Simulation summary

When a surface Mg atom (bonded to 5 O; 2.2 Å below the adsorbate-free surface's top heavy atom) beside intact adsorbed SiH2Cl2 on bare MgO(100) (coverage 0.71 per nm²) is calculated with r²SCAN ΔSCF on r²SCAN+rVV10 geometries (remark: its lab check passed, but had no case like this; its calibration, in a metal, may not carry over; a bond of the surface opens), the core-level Mg 2p3/2 binding energy (from the vacuum level of the adsorbate-free surface, calibrated to one measured line) is 53.63 eV.